DFT results

Task: estimate the DFT-r2SCAN result for Au at the Co position in tetragonal CoTe in P4/nmm, tetragonal (1 out of 16).
Answer: density of states within about 0.4 eV of the Fermi level 0.839 states/eV per atom